When the reaction Ru(C2H5)Cp(CO)2* + O* → Ru(cyclo[CCHCHCHCH])(C2H5)(CO)2* + OH* on Ru(10-15) precovered with 5.9 O per nm² (1.69 nm² cell) is calculated with harmonic transition-state theory on rev-vdW-DF2 (remark: this method missed its lab check on clean surfaces' barriers; the layer rearranges into a higher form than its reference, and a lower one may exist; the barrier may be far too high, as the path may not begin at the reactant's lowest pose; the search may have missed a lower arrangement of the layer; may be too fast, as any rise to the separated fragments isn't counted), the log₁₀(k$_1$/s⁻¹), forward step, per site with θ = 1 for each adsorbed reactant, T = 200 °C is -6.0, the log₁₀(k$_1$/s⁻¹), forward step, per site with θ = 1 for each adsorbed reactant, T = 300 °C is -2.5 and the log₁₀(k$_1$/s⁻¹), forward step, per site with θ = 1 for each adsorbed reactant, T = 400 °C is 0.0. We ran harmonic transition-state theory on RPBE//rev-vdW-DF2 on CHCO* → CHC* + O* on Rh(100) and found that its log10(k$_f$/s⁻¹) at 200 °C is -8.1, its log10(k$_f$/s⁻¹) at 300 °C is -4.5, its log10(k$_f$/s⁻¹) at 400 °C is -2.0 and its log10 of the reverse reaction rate per site in s⁻¹ at unit coverages and 300 °C is -3.4. We ran harmonic transition-state theory on RPBE//rev-vdW-DF2 on the reaction Ir(C2H4)2(acac)* → Ir(C2H4)(acac)* + C2H4* on Ir(211) precovered with 1.6 acac per nm² (1.82 nm² cell, acac: acetylacetonate) (remark: the layer has a lower arrangement that the search missed; the barrier may be too high, as the path starts above the reactants' lowest state; the layer rearranges into a higher form than its reference, and a lower one may exist; the search may have missed a lower arrangement of the layer; DFT didn't follow the whole path; may be too fast, as any rise to the separated fragments isn't counted; the reactant is unbound in this method, so this means little) and found that its log10(k$_f$/s⁻¹) at 200 °C is 7.6, its log10(k$_f$/s⁻¹) at 300 °C is 8.5 and its log10(k$_f$/s⁻¹) at 400 °C is 9.0.